Simulation summary

crystal, space group, system, method, remark, result
"indium zinc oxide (amorphous, 1 In per 1 Zn)", -, "O atom (neighbours In at 2.08 Å (which has 6 O), In at 2.11 Å (6 O), In at 2.16 Å (5 O)), no defects, quench #7, broadening = 1 eV, energy calibrated to expt. ZnO peak", LAK with a full core hole on r²SCAN geometries, such values missed their lab check; a learned potential made the glass, O K-edge XAS peak position (5th of 5 peaks) 545.2 eV
antiparallel bilayer MgI2 with AbC AcB stacking, -, "stacking listed bottom to top, anions in uppercase", rev-vdW-DF2 with spin-orbit coupling, not checked against measurements, average electrostatic potential at the top-layer atoms relative to the bottom-layer atoms 7.5 mV
pristine (110) surface of rutile SnO2, -, "ordered monolayer of the phosphonic acid C11H23O3P (R-PO(OH)2 → RPO3H* + H*, R = undec-10-enyl, H* on a surface anion), molecular coverage 2.33 nm⁻², 1 per periodic cell", rev-vdW-DF2, "not checked against measurements; sensitive to the slab's thickness; protons moved, so the layer isn't quite the equation's product", monolayer formation energy per molecule from the uncoated substrate and the vapor (negative values favorable) -4.42 eV; monolayer formation energy per unit area from the uncoated surface and the gas (negative if favourable) -10.3 eV/nm²
zinc-blende GaAs, F-43m, "O on As's site next to interstitial H, charge +1, spin 1/2, about Cs symmetry, nucleus: Ga with 4 As at 2.45 Å, 3.93 Å from the atom with the most spin, mean of 2 alike", hybrid DFT (HSE06), this charge is never the stable one; the isotropic part lacks core polarization, gallium-69 contact hyperfine constant 78.2 MHz; axial hyperfine coupling constant b of ⁶⁹Ga (with A∥ = a + 2b) 5.67 MHz
BAs, F-43m, "Au_B substitutional defect at a 90° Shockley partial with B core, Burgers vector 1/6⟨112⟩, line along ⟨110⟩, glide plane (111), core structure: glide set, with the double-period reconstruction, one defect per 13.5 Å of line", DFT (r2SCAN), not checked against measurements, "Fermi level above the bulk VBM at which the defect at the core changes between charge states +1 and 0 0.37 eV; charge transition level ε(+1/0) in the bulk, relative to the VBM 0.11 eV; charge transition level ε(0/-1) in the bulk, relative to the VBM 0.53 eV; charge transition level ε(-1/-2) in the bulk, relative to the VBM 1.12 eV"
interfacial Pd at coincident Mo(001)/TiN(001), -, "Mo replaced by a solute atom 1.2 Å from the interface, coverage one solute per 0.79 nm², 8 and 9 surface cells matched, relative rotation 45°, TiN strained -0.7% and -0.7%", DFT (r2SCAN), "not checked against measurements; an idealized interface, with no sites tried inside the TiN", E_seg vs. substitutional solute in bulk Mo (E_seg < 0: segregation favored) -1.03 eV
W, Pm-3n, "Br_i center, HBr/H2 atmosphere at 1 bar per gas, in the absence of compound formation", DFT (r2SCAN), not checked against measurements, common logarithm of the equilibrium Br-to-host atom ratio in solid solution at 100 °C -137.9; common logarithm of the equilibrium Br-to-host atom ratio in solid solution at 400 °C -79.0; common logarithm of the equilibrium Br-to-host atom ratio in solid solution at 800 °C -51.7
α-Al2O3, R-3c, "(C_Al + Y_Al) complex, charge +2, C1 symmetry, local vibrational mode: the highest of 3", DFT (r2SCAN), "its lab check passed, but had no case like this", change in harmonic wavenumber when the defect's carbon-12 atom is replaced by carbon-13 -41.9 cm-1
α-cristobalite SiO2(101) with 4.9 single silanols per nm², -, "reaction O-AlEt2* + H2 → O-AlHEt* + C2H6 (co-reactant's ligand exchange; following O-H* + AlEt3 → O-AlEt2* + C2H6; the grafted Al is bonded to one O and one OH of the surface), 1.63 nm² cell", HSE06-D3(BJ)//r²SCAN+rVV10 with a CCSD(T) cluster correction, not checked against measurements, "reactant adsorption energy (negative if bound) -0.08 eV; E_rxn (non-interacting reactants to non-interacting products) -0.27 eV; energy of the adsorbed products relative to the separated reactants, prior to desorption 0.13 eV"
zinc-blende ZnS, F-43m, "(Al_Zn + H_i) complex, charge 0, C3v symmetry, local vibrational mode: the 3rd highest of 5, 2-fold degenerate", DFT (r2SCAN), -, proportion of the vibrational mode's kinetic energy localised on the aluminum of the defect 0.57; highest single-atom kinetic energy fraction of the mode among 3 S neighbors at 2.31 Å from the defect Al atom 0.12; fraction of the mode's kinetic energy on an S atom 2.31 Å from the defect's Al (2nd largest fraction among 3 such atoms) 0.12; fraction of the mode's kinetic energy on an S atom 2.31 Å from the defect's Al (3rd largest fraction among 3 such atoms) 0.12
WO3, P21/c, vanadium dopant on a W site, hybrid DFT (HSE06), this charge state isn't settled, "r_min(V–O), charge state q = +3 1.62 Å; Δr(V) from the lattice site, q = +3 0.72 Å; r_min(V–O), charge state q = +2 1.63 Å; Δr(V) from the lattice site, q = +2 0.56 Å; r_min(V–O), charge state q = -1 1.62 Å; Δr(V) from the lattice site, q = -1 0.23 Å"
wurtzite GaN, P63mc, "Be on Ga's site next to a vacancy of Ga, charge -2, spin 1, about C1 symmetry, nucleus: Ga with 4 N at 1.93 to 1.97 Å, 1.93 Å from the atom with the most spin", hybrid DFT (HSE06), the isotropic part lacks core polarization, ⁶⁹Ga principal hyperfine coupling constant (smallest in magnitude) -54.1 MHz; intermediate-magnitude principal value of the ⁶⁹Ga hyperfine tensor -59.4 MHz; largest-magnitude principal value of the ⁶⁹Ga hyperfine tensor -61.3 MHz
initially bare amorphous HfO2 surface modified by 0.8 added HBr per nm², -, "recoil ejection of Br from the surface, outermost Br atom with 1 Br-Hf bond to the surface, 5.534 eV recoil along the outward surface normal, 1.19 nm² cell, 0 K, single trajectory", r²SCAN molecular dynamics, the fragment may still share charge with the slab where its flight was stopped; a learned potential made the glass, change in potential energy ΔU at t = 14.8 fs 0.66 eV; change in potential energy ΔU at t = 29.8 fs 1.52 eV; change in potential energy ΔU at t = 47.8 fs 2.31 eV; change in potential energy ΔU at t = 65.8 fs 2.85 eV; change in potential energy ΔU at t = 86.8 fs 3.28 eV; change in potential energy ΔU at t = 110.8 fs 3.61 eV
ordered Ga0.75Al0.25P, P-43m, "Li_Ga center, ordered alloy", DFT (r2SCAN), -, "number of unpaired electrons in the -1 charge state 1; number of unpaired electrons in the -2 charge state 0.0; on-site magnetic moment of Li in the -1 charge state, integrated over the PAW sphere 0.02 μB"
"indium gallium oxide (amorphous, 1 In per 1 Ga)", -, "O atom (bonded to 1 In and 2 Ga; 2.64 Å from the defect) at an O vacancy with one H 2.1 Å away (charge -1; as H on metal; the missing O was bonded to 3 Ga; the metals nearest to the vacant site are Ga at 1.7 Å, In at 1.7 Å, Ga at 2.7 Å, Ga at 3.3 Å and Ga at 3.4 Å)", DFT (r2SCAN), "not checked against measurements; a learned potential made the glass; metals trap two of the electrons, and in HSE06 such forms are almost never as stable as charge +1; includes a lasting rearrangement of the glass; without the cell's charged background, about 0.2 eV higher per unit of positive charge; with the core hole its sign may differ", initial-state chemical shift of the O 1s binding energy from its mean in the defect-free film -0.04 eV; initial-state ΔBE(O 1s) vs. the same atom without the defect -0.13 eV
aqueous-phase hydrolysis of the Si-Ge linkage by H3O⁺ in the Si(OH)3-GeH3 cluster representing SiGe, -, "associative attack at 1 molar etchant, with 3 more water molecules included explicitly", r²SCAN-D4/SMD//B3LYP-D4, "this method missed its lab check; the change with temperature is unreliable; probably too high, as the hydronium must stay beside the bond; ωB97M-V's barriers for Ge and SiGe are far above those from measured etch rates", lg(k/s⁻¹) per bond from Eyring theory at 80 °C and c(etchant) = 1 mol/L -6.2; lg(k/s⁻¹) per bond from Eyring theory at 160 °C and c(etchant) = 1 mol/L -4.7
amorphous Ga-Zn oxide (Ga:Zn = 2:1), -, "Ga atom (neighbours O at 1.85, 1.92, 1.93, 1.93 and 2.07 Å; nearest metal Ga at 2.88 Å; 2.37 Å from the defect) at interstitial H (charge +1; as a hydroxyl; nearest metals Zn at 2.4 Å, Ga at 2.4 Å, Ga at 2.5 Å, Zn at 2.6 Å and Ga at 2.7 Å)", HSE06 on r²SCAN geometries, such values missed their lab check; a learned potential made the glass, ⁷¹Ga C_Q -10.8 MHz; electric field gradient asymmetry parameter 0.80
bare (0001)-oriented ruthenium surface, -, "ordered monolayer of the sulfonic acid C10H5F17O3S (R-SO3H → RSO3* + ½ H2, R = 1H,1H,2H,2H-perfluorodecyl), molecular coverage 3.17 nm⁻², 2 per periodic cell", optB88-vdW on rev-vdW-DF2 geometries, this kind of calculation missed its lab check; such changes were mostly too negative; noisy by about 0.05 eV, Φ_coated − Φ_uncoated -0.79 eV
α-SnO, -, "(Na_Sn + Y_Sn) complex, charge 0, atom: O with 2 Sn at 2.15 to 2.16 Å, 1 Y at 2.16 Å and 1 Na at 2.34 Å, 2.2 Å from the defect", PBEsol ΔSCF on r²SCAN geometries, such values missed their lab check, O 1s core-level shift (CLS) referenced to the ideal bulk crystal -0.28 eV
"SiH2Cl2* ⟶ SiH2Cl* + Cl* on a 8.7 nm⁻² Cl-precovered, Si-terminated NiSi2(111) surface", -, simulation cell of 1.15 nm² in the surface plane, RPBE//rev-vdW-DF2, "the surface itself rearranges; the barrier may be too high, as the path starts above the reactants' lowest state; the layer rearranges into a higher form than its reference, and a lower one may exist; the reactant is unbound in this method, so this means little", forward activation barrier from the adsorbed reactant 4.53 eV
gaseous Ru(cod)(CO)2, -, "name: dicarbonyl(1,5-cyclooctadiene)ruthenium", binary-encounter-Bethe (BEB) theory on G0W0 levels//ωB97X-D3(BJ), not checked against measurements, total electron ionization (EI) cross-section maximum 35.0 Å²; electron energy at the ionization cross section maximum 74 eV
bare TiO2 rutile (110) surface, -, "surface Ti atom (bonded to 5 O, and to Cl of the adsorbate; 0.9 Å below the adsorbate-free surface's top heavy atom) beside reacted MoO2Cl2 (split into ClMoO2 (on O and Ti) and Cl (on Ti)), areal coverage of 0.87 per square nanometer", r²SCAN ΔSCF on r²SCAN+rVV10 geometries, "its lab check passed, but had no case like this; other products may be lower; less sure for a transition metal in a compound", initial-state Ti 2p3/2 chemical shift referenced to the substrate signal 0.13 eV
gas-phase ligand exchange between MoH(O)2Br and SiH4 to form MoH2(O)2 and SiH3Br, -, -, transition-state theory with Eckart tunneling on ωB97M-V//ωB97X-D3(BJ), not checked against measurements, log10 k_HPL at 100 °C (k in cm³/molecule/s) -25.6; log10 k_HPL at 200 °C (k in cm³/molecule/s) -23.0; log10 k_HPL at 300 °C (k in cm³/molecule/s) -21.3; log10 k_HPL at 400 °C (k in cm³/molecule/s) -20.1
bilayer of HfSSe (S-Hf-Se from the bottom) on HfSSe (Se-Hf-S from the bottom) in AcB AcB stacking, -, "stacking listed bottom to top, anions in uppercase", DFT (LDA), not checked against measurements, VBM energy with the top-side vacuum level set to zero -5.797 eV; vacuum-aligned CBM (top-side vacuum reference) -5.388 eV
amorphous phase of In-Ga-Zn-O with 5:1:3 cation stoichiometry, -, "O atom (neighbours Zn at 2.01 Å (which has 4 O), In at 2.09 Å (5 O), Zn at 2.15 Å (5 O), In at 2.15 Å (5 O); 2.88 Å from the defect) at interstitial H (charge -1; as H on metal; nearest metals In at 1.8 Å, In at 1.9 Å, Zn at 2.8 Å, Ga at 2.9 Å and Zn at 3.2 Å)", LAK ΔSCF on r²SCAN geometries, "not checked against measurements; a learned potential made the glass; usually not the lowest form at this charge; without the cell's charged background, about 0.2 eV higher per unit of positive charge", O 1s binding energy relative to the average for oxygen in the defect-free film -0.41 eV
amorphous phase of In-Ga-Zn-O with 2:1:3 cation stoichiometry, -, "Ga atom (bonded to 4 O; to 5 O without the defect; 2.44 Å from the defect) at an O vacancy (charge +2; the missing O was bonded to 2 Ga and 2 Zn; nearest metals Ga at 2.1 Å, Zn at 2.2 Å, Zn at 2.4 Å, Ga at 2.4 Å and Zn at 3.2 Å)", HSE06 on r²SCAN geometries, such values missed their lab check; a learned potential made the glass, ⁷¹Ga C_Q 31.5 MHz
amorphous phase of In-Ga-Zn-O with 1:2:1 cation stoichiometry, -, "O atom (bonded to 1 In and 2 Ga; 3.83 Å from the defect) at an O vacancy (charge 0; the missing O was bonded to 2 Ga and 1 Zn; nearest metals Zn at 1.6 Å, Ga at 1.7 Å, Ga at 2.3 Å, Ga at 2.8 Å and Zn at 3.7 Å)", LAK on r²SCAN geometries, such values missed their lab check; a learned potential made the glass, C_Q (e²qQ/h) of ¹⁷O 5.10 MHz
Mg ad-cluster of 2 atoms on Pt(111), -, "lowest-energy 2D structure, lying flat", r²SCAN+rVV10, the program warned about an electronic state, minimum Mg-Mg interatomic distance in the cluster 3.54 Å; nearest-neighbor distance to a surface Pt atom 2.53 Å; q_B(cluster) 2.77 e; net spin magnetisation of the cluster by Hirshfeld partitioning 0.0 μB; adhesion energy relative to the free cluster frozen in its supported geometry (positive = bound) 6.59 eV
amorphous phase of In-Ga-Zn-O with 3:2:1 cation stoichiometry, -, "Zn atom (neighbours O at 2.08, 2.08, 2.09, 2.09, 2.13 and 2.47 Å; nearest metal In at 2.99 Å), undefected host, quenched structure no. 5", LAK ΔSCF on r²SCAN geometries, not checked against measurements; a learned potential made the glass, Zn 2p binding energy relative to the average for zinc in the defect-free film -0.01 eV
zinc-blende AlAs, -, "O_As center, charge -1, Cs symmetry, local vibrational mode: the 5th highest of 8, mostly of atoms other than the defect's O, in a phonon gap", DFT (r2SCAN), -, "modal KE fraction (Al neighbour, 1.98 Å from defect O) 0.63; proportion of the vibrational mode's kinetic energy carried by an Al neighbour 1.85 Å away from the O of the defect (greater share of 2 such neighbours) 0.08; kinetic energy distribution (KED) fraction for the more weakly contributing of 2 Al atoms located 1.85 Å from the defect O 0.08; mode KE fraction on one nearby As 0.05"
"threefold-coordinated Ge atom bonded to two Ge and one O, close to the Al2O3/Ge(001) interface", -, "0.9 Å into the Ge from interface 1, the upper (001) face of Ge against Al2O3, total charge 0, reaction: Ge• + HCl → Ge-Cl + H", RPBE, "one path at one site in one model; the released atom ends up bonded, not free; not checked against measurements", "initial-state energy relative to the isolated neutral dangling bond and gas-phase HCl 1.27 eV; E_TS − E(DB⁰) − E(HCl, gas) 1.45 eV"
beta-Si3N4, P63/m, "(C_N + Si_N) complex, charge -1, spin 1/2, on the N site with 3 Si at a mean 1.73 Å and the N site with 3 Si at a mean 1.73 Å, about C1 symmetry, nucleus: Si with 3 N at 1.74 to 1.79 Å and 1 C at 1.86 Å, 2.79 Å from the atom with the most spin", DD-PBE0 on HSE06 geometries, this charge is never the stable one; the isotropic part lacks core polarization, isotropic hyperfine interaction with the ²⁹Si nucleus -12.9 MHz; anisotropic part b of the silicon-29 hyperfine interaction (where A∥ = a + 2b) -4.72 MHz